Simulation summary

At the r2SCAN level, Ag2Zr3Mg2 [Cmmm] shows an imaginary dielectric function ε_2 (interband only) at 3 eV of 11 and an imaginary dielectric function ε_2 (interband only) at 5 eV of 5.0.

According to r2SCAN+rVV10, Tl2(HF2)F [Immm] has a nearest-neighbour bond length d(H–F) of 1.14 angstrom and a nearest-neighbour bond length d(Tl–F) of 2.50 angstrom.